Simulation summary

Formula & Space group & Case & Theory & Remark & Result & experiment \\
\hline
chalcopyrite ZnGeP2 & I-42d & (110) biaxial strain, ε = -1.5% & HSE06 & - & length of lattice vector a 5.453 angstrom; cell length c 10.58 angstrom; ρ_calc 4.224 g/cc; ⟨dNN⟩ 2.319 angstrom; minimum first-shell coordination distance d_min of Ge 2.308 angstrom; distance from Ge to its farthest first-shell neighbor 2.321 angstrom & unstrained ZnGeP2 (chalcopyrite, I-42d): a = 5.47, c = 10.73 Å, density 4.18 g/cm³ (298 K, X-ray) \\
Sr4SbNBr2 & P21/m & - & HSE06 & - & ρ_calc 4.218 g/cc; ⟨dNN⟩ 2.884 angstrom; length of lattice vector a 9.029 angstrom; cell parameter along the b axis 4.342 angstrom; cell length c 12.98 angstrom; ∠(a, c) of the conventional cell 92.28 deg & - \\
Al3AuO6 & P-1 & at 2 GPa & SevenNet-0 (machine-learned potential) & - & volume 10.3 A^3/atom & - \\
Fe7Pd & I4/mmm & - & r²SCAN & - & elastic stiffness constant C13 150.8 GPa; elastic stiffness constant C33 252.5 GPa; elastic stiffness constant C44 97.19 GPa; maximum site-projected spin moment 2.991 μ_B; Poisson's ratio (Voigt–Reuss–Hill average) 0.323; longitudinal wave speed cL in a polycrystal 5.749 km/s & - \\
AgGa4AlSe8 & P-42m & - & r²SCAN & - & conduction-band effective mass 0.17 m_e & - \\
PdAgSn4 & P4/mmm & - & HSE06 & - & bulk modulus 71 GPa & - \\
36H-SiC & - & +1.5% strain applied along the [0001] axis & EDIP (force field) & - & E(ε) − E(0) 2.957 meV atom⁻¹; longitudinal stress in uniaxial tension (+) or compression (−) 6.086 GPa & - \\
YSc4Ir5 & P4/mmm & +1.6% biaxial strain in the (001) plane & BEEF-vdW & doubtful: the k-mesh, or the interpolation on it, may be too coarse & E(ε) − E(0) 7.450 meV atom⁻¹; direction-averaged in-plane stress σip (positive for tension) 3.687 GPa & - \\
Zr5Cu3 & P4/mmm & +1% biaxial strain in the (001) plane & EAM (force field) & - & volume 19.2 A^3/atom & - \\
NaFeP & P4/nmm & under an applied pressure of 1.5 GPa & TPSS & - & DOS within ~0.2 eV of EF 0.395 states/eV per atom & - \\
BaCuSn3 & I4mm & - & SevenNet-l3i5 (machine-learned potential) & without LO-TO splitting & highest Γ-point phonon frequency 132 cm⁻¹ & - \\
SO2 & Aea2 & under an applied pressure of 1 GPa & r2SCAN+D3(BJ) & - & hole effective mass mh* harmonically averaged over directions 1.691 m_e & - \\